wurtzite aluminum nitride, Ca_Al-Zn_Al, charge 0, spin 1, about C1 symmetry, nucleus: Al with 4 N at 1.86 to 1.89 Å, 3.99 Å from the atom with the most spin by DD-PBE0 on HSE06 geometries -> ²⁷Al CQ -3.71 MHz, atomic spin population (Voronoi partitioning) -0.002 electrons
corundum (aluminum oxide), Hf_Al-H_i, charge -1, spin 1/2, about C1 symmetry, nucleus: Al with 6 O at 1.84 to 2.00 Å, 3.45 Å from the atom with the most spin by r2SCAN on HSE06 geometries -> ²⁷Al CQ -5.21 MHz, atomic spin population (Voronoi partitioning) 0.003 electrons